First-principles data

When Ac5Pb3Ge (P63/mcm) is calculated with r²SCAN, the volume is 37.3 A^3/atom. When triclinic SnPt2Zn2O8 (P-1, #2) (treated as non-magnetic) is calculated with r²SCAN, the volume is 12.0 A^3/atom.